DFT results

formula; case; method; remark; result
HfO2(001) (monoclinic, clean surface); O atom (bonded to C, and to Hf of the surface) of intact adsorbed CoCp(CO)2, at a coverage of 0.95/nm²; r²SCAN ΔSCF on r²SCAN+rVV10 geometries; "not checked against measurements; the surface is metastable, as it has a lower form; a bond of the surface opens"; initial-state part of the O 1s shift (relative to O bonded to C in gaseous CoCp(CO)2) -0.55 eV
bare C54-phase TiSi2(001); "O atom (bonded to C; one of 2 alike) of intact adsorbed dicobalt hexacarbonyl tert-butylacetylene, at a coverage of 0.64/nm²"; r²SCAN ΔSCF on r²SCAN+rVV10 geometries; "not checked against measurements; the thin slab distorts; the surface is metastable, as it has a lower form; partly dissociated, with a bond stretched by over 18%"; initial-state part of the O 1s shift (relative to O bonded to C in gaseous CCTBA, after adding the adsorbate-free surface's work function) -0.88 eV
hydroxylated hexagonal La2O3(0001), with 10.0 OH per nm²; "surface O atom (bonded to 3 La, and to Al of the adsorbate; 0.7 Å below the adsorbate-free surface's top heavy atom) beside the adsorbed product of the step O-H* + AlMe2Cl → O-AlMeCl* + CH4, coverage 0.83 per nm²"; r²SCAN ΔSCF on r²SCAN+rVV10 geometries; "its lab check passed, but had no case like this; one of several forms of this termination; the surface is metastable, as it has a lower form; the substrate's O line converged slowly; the product may have lower forms"; initial-state part of the O 1s shift (relative to the substrate's own line) 0.19 eV
α-cristobalite SiO2(101) with 4.9 single silanols per nm²; "O atom (in C9H17N2O3Ti; bonded to 2 O) of the adsorbed product of the step O-Ti(C5H5)(NMe2)2* + O3 → O-Ti(NMe2)2(C5H5O3)* (earlier: TiCp(NMe2)3 binds at O-H and loses NMe2 as HNMe2), coverage 0.61 per nm²"; r²SCAN ΔSCF on r²SCAN+rVV10 geometries; "its lab check passed, but had no case like this; the product may have lower forms"; initial-state part of the O 1s shift (relative to the substrate's own line) 3.07 eV
SiO2 on the {0001} faces of 4H-SiC; "O atom (bonded to 3 Si at 1.80 to 1.90 Å; 2.6 Å from the defect's centre; 0.4 Å into the 4H-SiC from the interface at the C face (000-1) of 4H-SiC) at a Si vacancy (charge +1; spin moment 1 μB; 1.4 Å into the 4H-SiC from the interface at the C face (000-1) of 4H-SiC) in a stack"; PBEsol ΔSCF on HSE06 geometries; "atoms' shifts narrowly missed their lab check; one small model of the interface; atoms move off their sites; includes this model's interface dipole"; "initial-state part of the O 1s shift (relative to the mean line inside the amorphous SiO2 without the defect) 2.74 eV; final-state (screening) part of the O 1s shift (relative to the mean line inside the amorphous SiO2 without the defect) -1.42 eV"
amorphous Al2O3 on amorphous InGaZnO4; "O atom (bonded to 3 Al at 1.72 to 1.93 Å; 2.9 Å from the defect's centre; 2.9 Å into the amorphous Al2O3 from the interface) at an O vacancy with 2 N in place of 2 O beside it (charge +3; spin moment 1 μB; 0.5 Å into the amorphous Al2O3 from the interface) in a stack"; PBEsol ΔSCF on HSE06 geometries; "atoms' shifts narrowly missed their lab check; one small model of the interface; includes a wider rearrangement of the stack; an unsure alignment; atoms move off their sites"; "initial-state part of the O 1s shift (relative to the mean line inside the amorphous Al2O3 without the defect) 0.98 eV; final-state (screening) part of the O 1s shift (relative to the mean line inside the amorphous Al2O3 without the defect) -0.14 eV"
m-ZrO2; Cr-for-Zr substitution, charge +2, atom: O with 1 Cr at 1.74 Å and 3 Zr at 2.39 to 2.86 Å, 1.7 Å from the defect; r²SCAN ΔSCF; "such values missed their lab check; metastable, as the same atoms form a lower defect; the ground state's spin is unsure"; initial-state part of the O 1s shift (relative to the same site in the perfect crystal) 1.78 eV
Si0.5Ge0.5(100)-(2×1) slab whose dimer atoms each carry one Cl; "O atom (in Cl2MoO2; bonded to Mo) of reacted MoO2Cl2 (turned into Cl3MoO2 (with Cl from the slab, on Si)), at a coverage of 0.82/nm²"; r²SCAN ΔSCF on r²SCAN+rVV10 geometries; "not checked against measurements; one random arrangement of the alloy; other products may be lower"; initial-state part of the O 1s shift (relative to O bonded to Mo in gaseous MoO2Cl2) 0.94 eV
bare bixbyite In2O3(111); O atom (bonded to Mo, and to In of the surface) of intact adsorbed MoO2Cl2, coverage 0.56 per nm²; r²SCAN ΔSCF on r²SCAN+rVV10 geometries; "not checked against measurements; at best metastable, as a reacted form is lower"; initial-state part of the O 1s shift (relative to O bonded to Mo in gaseous MoO2Cl2) -0.42 eV
amorphous HfO2/amorphous InGa3Zn2O8 heterostructure; "O atom (bonded to 1 Ga at 1.86 Å, 1 Hf at 2.08 Å and 1 In at 2.12 Å; 2.1 Å from the defect's centre; 1.8 Å into the amorphous InGa3Zn2O8 from the interface) at a Ga vacancy with added 3 H (charge +3; spin moment 1 μB; 2.4 Å into the amorphous InGa3Zn2O8 from the interface) in a stack"; PBEsol ΔSCF on HSE06 geometries; "atoms' shifts narrowly missed their lab check; one small model of the interface; includes a wider rearrangement of the stack; an unsure alignment; atoms move off their sites"; "initial-state part of the O 1s shift (relative to the mean line inside the amorphous InGa3Zn2O8 without the defect) 0.63 eV; final-state (screening) part of the O 1s shift (relative to the mean line inside the amorphous InGa3Zn2O8 without the defect) 0.01 eV"
clean Cu2O(111); O atom (bonded to C, and to 2 Cu of the surface) of intact adsorbed Mo(CO)6, at a coverage of 0.81/nm²; r²SCAN ΔSCF on r²SCAN+rVV10 geometries; "not checked against measurements; another termination may be more stable; the surface is metastable, as it has a lower form; partly dissociated, with a bond stretched by over 18%; includes a rearrangement of the slab; a bond of the surface opens"; initial-state part of the O 1s shift (relative to O bonded to C in gaseous hexacarbonylmolybdenum) -1.25 eV
pristine ruthenium (0001) substrate; O atom (bonded to C and Ti) of intact adsorbed Ti(OiPr)4, at a coverage of 0.63/nm²; r²SCAN ΔSCF on r²SCAN+rVV10 geometries; not checked against measurements; initial-state part of the O 1s shift (relative to O bonded to C and Ti in gaseous Ti(OiPr)4, after adding the adsorbate-free surface's work function) 2.03 eV